A neutral O atom on N's site in H-passivated GaN(0001) (2×2) surface with N adatoms (lateral cell area of 1.05 nm²) was studied in HSE06-D3(BJ)//r²SCAN+rVV10 (remark: r2SCAN+rVV10 missed its lab check; includes a rearrangement of the surface; the polar slab has an unscreened field), where its segregation energy from the sixth atomic layer to an adatom's place (negative if favourable) equals -0.72 eV.
an O vacancy with added 2 F near the interface of amorphous HfO2 on amorphous InGa3Zn2O8 (1.4 Å into the amorphous InGa3Zn2O8 from interface 1) was studied in r2SCAN (remark: one site in one model; includes a wider rearrangement of the stack; a lower structure may be missing; not checked against measurements), where its F binding energy, positive when bound, referenced to 2 separate F_i 5.4 Å into a-InGa3Zn2O8, EF at the VBM of a-InGa3Zn2O8 equals -1.77 eV, its binding energy, positive = bound, referenced to 2 separate F interstitial atoms 5.4 Å into the amorphous InGa3Zn2O8, at EF = E_mid(a-InGa3Zn2O8) equals 1.10 eV and its energy gained by binding 2 separate interstitial F atoms from 5.4 Å into a-InGa3Zn2O8 (positive if bound), EF at the bottom of the a-InGa3Zn2O8 conduction band equals 1.10 eV.
Within LAK on r²SCAN geometries, an O atom (bonded to 1 In and 2 Ga; 2.78 Å from the defect) at interstitial H (charge -1; as H on metal; nearest metals Zn at 1.9 Å, In at 1.9 Å, Ga at 2.6 Å, In at 2.8 Å and Zn at 2.8 Å) in a-In–Ga–Zn–O with cation ratio In:Ga:Zn = 1:3:2 (remark: such values missed their lab check; a learned potential made the glass; usually not the lowest form at this charge; includes a lasting rearrangement of the glass) is found to have an oxygen-17 quadrupolar coupling C_Q of -3.89 MHz.
Within ωB97X-D3(BJ), gaseous TaF2Cl3⁻ (doublet, anion of: trichlorodifluorotantalum) is found to have a least positive Hirshfeld spin population of any chlorine atom of 0.06 and a highest Cl Hirshfeld spin population of 0.07.
An In atom (bonded to 5 O; to 6 O without the defect; 2.49 Å from the defect) at interstitial H (charge -1; as a hydroxyl; nearest metals In at 2.4 Å, Zn at 2.5 Å, In at 2.5 Å, In at 2.8 Å and In at 2.9 Å) in amorphous In-Ga-Zn oxide (In:Ga:Zn = 4:1:1) was studied in r2SCAN (remark: such values missed their lab check, which had only other elements; a learned potential made the glass; metals trap two of the electrons, and in HSE06 such forms are almost never as stable as charge +1; includes a lasting rearrangement of the glass; the sign means little, as η is near 1), where its nuclear quadrupole interaction constant C_Q(¹¹⁵In) equals -185 MHz and its η (EFG) equals 0.95.
Sn6/H-Si(111), with one H on every top Si atom (lowest-energy isomer identified, without surface reaction) was studied in PBEsol (remark: the same calculation in r2SCAN+rVV10 missed its lab check; a cluster changed between flat and heaped in this method; the flat form isn't level), where its average adatom–adatom binding energy per atom of the cluster, isolated-adatom reference (positive = attractive) equals 1.94 eV.
Within ωB97M-V/SMD//B3LYP-D4, the reaction of HF with GeH2(SiH3)–SiH3 (model compound for SiGe) that cleaves the Ge–Si linkage in aqueous solution (microsolvated by 3 additional H2O, c(etchant) = 1 mol/L, direct path without an adduct) (remark: this method missed its lab check) is found to have a free energy of the pre-reaction complex with respect to the isolated reactants at 25 °C of 29.8 kJ/mol, a Gibbs energy of the transition state relative to the separated reactants (Ge-F forms, Ge-O forms, Ge-Si breaks and H transfer, 25 °C) of 173.9 kJ/mol and a free energy of the product complex with respect to the isolated reactants at 25 °C of 15.2 kJ/mol.
Indium on a zinc site at a coherent twin boundary (CTB) on (111) in ZnTe [F-43m] (ortho-twin, in the +1 charge state) was studied in r2SCAN, where its Bader charge of In at the site nearest the fault plane equals 0.84 e, its nearest-neighbor distance of In on the site nearest the fault plane equals 2.8 Å, its net atomic charge of In from Bader analysis, far from the fault equals 0.84 e and its distance between In and its closest neighboring atom, far from the fault equals 2.797 Å.
Within HISS, the (V_O + V_Si) complex in alpha-quartz SiO2 (net magnetization 0 μB (q = +2), 1 μB (q = +1), metastable geometry for q = +2) (remark: a lower electronic state was found; it has rearranged away from the named sites; one charge is never the lowest (negative U); an unsure charge correction; one vibration describes it poorly; such values missed their lab check) is found to have an effective phonon frequency ħΩ for charge state +2 in the +2/+1 configuration coordinate diagram of 49 meV, a Huang–Rhys S of the final charge state +1 after a vertical transition at the geometry of charge state +2 of 100 and an effective phonon frequency ħΩ for charge state +1 in the +2/+1 configuration coordinate diagram of 37 meV.
Within r2SCAN, a single O2 molecule in an interstitial position in amorphous InGaZnO4 cooled from the melt at 3 K/ps (charge 0, as a triplet O2 molecule, with O bonded to Zn at 2.25 Å, and O bonded to In at 2.52 Å) (remark: a learned potential made the glass) is found to have an internuclear separation of the bonded O–O pair of 1.218 Å, a maximum harmonic wavenumber ν̃_max of the defect atoms, host held fixed of 1451 1/cm and an average Bader effective charge of the O in question of -0.09 e.
Within optB88-vdW//rev-vdW-DF2, atomic H coadsorbed with 23.3 preadsorbed B atoms per nm² on Ir(111) (lateral cell area: 1.03 nm²) (remark: the same calculation in rev-vdW-DF2 missed its lab check on clean surfaces; the search may have missed a lower arrangement of the layer) is found to have a formation energy E_f with respect to gaseous H2 of -0.82 eV and a weakening of adsorption relative to the clean surface (positive if weaker) of -0.35 eV.
(Er, F) co-doped anatase TiO2 (1 Er_Ti + 1 F_O in 8 f.u.) (lowest arrangement found, stress-free, space group Cmm2, the ideal anatase cell's axes a ≤ b) was studied in r²SCAN+rVV10 (remark: this method missed its lab check; functionals disagree on whether it's polar; the cell is polar, so this may be a frozen ferroelectric's response), where its frequency of the soft mode polarized along a equals 134 1/cm, its soft phonon frequency for polarization along b equals 46 1/cm, its c-axis soft-mode frequency equals 261 1/cm, its fraction of the a-axis ionic permittivity due to the soft mode equals 0.13, its fractional soft-mode contribution to ε_ion along b equals 0.42 and its soft-mode fraction of the ionic dielectric constant along c equals 0.11.
The reaction [C4H10O3P]H* + Ru(EtCp)2 → [C4H10O3P]Ru(EtCp)* + EtCpH (Ru(EtCp)2 = bis(ethylcyclopentadienyl)ruthenium) at a full inhibitor layer of butylphosphonic acid (bound by BuPO3H2 + OH* → PC4H10O3* + H2O; 4.5 per nm²), less one molecule per cell, on hydroxylated monoclinic ZrO2(-111), with 4.5 bridging OH per nm² (1.33 nm² cell) was studied in rev-vdW-DF2//r²SCAN+rVV10 (remark: not checked against measurements; the reference layer relaxed to a lower form), where its final-state energy with products adsorbed, relative to reactants at infinite separation equals 0.98 eV and its reaction energy between isolated reactants and isolated products equals 2.11 eV.
Within r2SCAN, a single interstitial Co atom in a-SiO2 (net charge +3, mean of per-cell minimum-energy sites) (remark: a learned potential made the glass; charge or spin leaves the guest in some cells) is found to have a Bader charge of Co of 1.55 e and a total magnetic moment of 4 μB.
A freestanding 0.19-nm-thick (0001)-oriented thin film of Pd2Si [P-62m] (1 atomic layer, both faces Pd/Si-terminated and cut 1.75 Å above the next Pd/Si layer) was studied in RPBE on rescaled r²SCAN geometries (remark: this method missed its lab check on elements' work functions), where its WF equals 4.63 eV.
Within PBEsol, tetragonal (P42/nmc) Hf0.5Zr0.5O2 with Y on 6.25% of the cation sites and compensating vacancies on 1.56% of the O sites (clamped to the polar phase's (111) plane at +1% biaxial strain, in its own lowest orientation, one quasi-random Hf15Zr15Y2O63 cell) (remark: not checked against measurements; the tetragonal cell is distorted, and is tetragonal only on average) is found to have an average high-frequency dielectric constant ε∞ of 5.25.
Within r²SCAN+rVV10, the reaction F(g) → F(surface) on F-adsorbed Ru(0001) (θ = 23.8 F/nm², initially adsorbate-free surface) (A = 0.76 nm² per surface cell) (remark: this method missed its lab check; a rebuilt layer, which a real surface needn't reach) is found to have a ΔEr averaged over coverage from 0 to this value of -3.59 eV.
Within DD-RSH-CAM, S_O in cubic SrTiO3 [Pm-3m] is found to have a distance between S and its nearest neighbor O in the +4 charge state of 1.55 Å, an off-center displacement of S (charge state +4) of 0.09 Å, a distance between S and its nearest neighbor Ti in the 0 charge state of 2.26 Å and an off-center displacement of S (charge state 0) of 0.16 Å.
Within r2SCAN, B bound to a monovacancy in Pt [Fm-3m] (nearest neighbors of B: 5 Pt) (remark: run without spin, though r2SCAN would give the crystal moments) is found to have a shortest boron-platinum distance of 2.04 Å and a distance from B to the nearest ideal Pt lattice site (vacant) of 1.83 Å.
ClF3 on a fluorinated monoclinic HfO2(001) slab with 7.6 F in bridging sites per nm² (coverage 0.95 × 10¹⁴ cm⁻², molecular state) was studied in ωB97M-V//r²SCAN+rVV10 (remark: not checked against measurements; one of several forms of this termination; the surface is metastable, as it has a lower form; at best metastable, as a reacted form is lower in r2SCAN+rVV10), where its energy of adsorption, negative when adsorption is favorable equals -0.89 eV.
Within rev-vdW-DF2, H2O* → OH* + H* on Rh(111) already carrying 7.0 × 10¹⁴ Cl adatoms/cm² (lateral cell area: 1.01 nm²) is found to have a TS O···H distance (bond cleavage) of 1.61 Å, a ν_imag of the transition state (magnitude, slab frozen) of 700 1/cm, a net Bader charge of the adsorbate at the transition state of -0.27 e and a ZPE correction to the forward barrier of -0.22 eV.
Si-terminated A15 Mo3Si(110) with a flat, clean surface ((1×1) surface cell) was studied in LAK + Boltzmann transport (remark: the same calculation in r2SCAN missed its lab check on pure metals), where its 1 - p (0 for a specular surface) equals 0.284, its surface-scattering contribution to the resistivity–thickness product per surface, thick-film limit, averaged over current directions equals 4.79 μΩ cm nm, its thickness-normalised excess resistivity Δρ·d for one surface of a thick film, current in the [001] direction equals 2.00 μΩ cm nm, its thickness-normalised excess resistivity Δρ·d for one surface of a thick film, current in the [1-10] direction equals 7.59 μΩ cm nm, its complement of the specularity parameter, 1 - p, before structural relaxation (0 for specular scattering) equals 0.355 and its Δρ·d per surface, thick-film limit, p = 0 equals 16.91 μΩ cm nm.
Within rev-vdW-DF2, Mo(NH)Cl* → MoNCl* + H* on the Mo/N-terminated β-Mo2N(001) surface (remark: this method missed its lab check) is found to have an ETS − EIS, with the adsorbed reactant as initial state of 1.08 eV.
Pd_In in bixbyite In2O3 (minimum-energy configuration at every charge state) was studied in HSE06 (remark: not checked against measurements), where its ΔV_rel (q = +1, EF = EV) equals -6.7 Å³, its charge-state +1 relaxation volume, Fermi level pinned to the conduction band edge equals -0.7 Å³, its strain derivative of the defect formation energy, dE_f/dε, for biaxial tension in the (001) plane, q = +1, EF at the VBM equals 73 meV/%, its minimum ∂E_form/∂ε over orientations, uniaxial tension along [110] with lateral relaxation, charge state +1, Fermi level at Ev equals 16 meV/% and its maximum strain derivative of the defect formation energy over orientations, uniaxial tension along [110], charge state +1, Fermi level at the VBM equals 33 meV/%.